DFT (PBEsol) gives nickel replacing rhodium at the pure edge (1/2)⟨110⟩ dislocation in Rh (Fm-3m) (b = 1/2⟨110⟩, ξ ∥ ⟨112⟩, (111) glide plane, defect repeated periodically every 9.3 Å along the line) a Ni nearest-neighbour distance in bulk of 2.66 angstrom and a Löwdin charge of Ni in the bulk of 0.41 e.
r2SCAN meta-GGA predicts that Ni on Si's site at the Si core of the basal 90° Shockley partial in SiC (P63mc) (4H polytype, Burgers vector 1/3⟨1-100⟩, line along ⟨11-20⟩, glide plane (0001), core structure: glide set, with the double-period reconstruction, one defect per 12.3 Å of line) has a shortest bond length of Ni at the dislocation core in the -1 charge state of 1.88 angstrom, a Löwdin atomic charge of Ni at the dislocation core (defect charge state -1) of 0.83 e, a Hirshfeld magnetic moment of Ni at the dislocation core in charge state -1 of 0.66 μ_B, a separation between the most favourable binding site and the centre of the dislocation core in charge state -1 of 0.6 angstrom and a Voronoi excess volume, before segregation, of its most favourable core site at charge -1 of 11.0 %.